DFT results

Cr diffusion in bulk hcp Ru by PBEsol (remark: the same calculation in r2SCAN missed its lab check) → vacancy-mediated migration barrier of substitutional Cr on Ru sites, as an Cr–vacancy pair 2.12 eV